formula & space group & theory & formation energy [eV/atom] \\
\hline
Ti$_2$SiTe$_6$ & C2/m, #12 & PET-OMat-S (machine-learned potential) & -0.5 \\